Simulation summary

We ran HSE06 on the (110) tetragonal TiTa2Ru4Al surface in P4/mmm (10.9 Å thick) and found that its vacuum work function is 4.6 eV.

When the (110) cubic PdNiZnIn surface in F-43m (6.5 Å thick) is calculated with r2SCAN, the vacuum work function is 4.6 eV.

We ran r2SCAN on the (11-20) hexagonal Sc2ZrO surface in P63/mmc (6.3 Å thick) and found that its vacuum work function is 3.2 eV.

When a (110) film of Ca3Ga4Si2 (~8 Å thick, indexed on the ordered crystal's axes, outermost Ca replaced by Li) is calculated with LDA, the vacuum work function is 4.1 eV.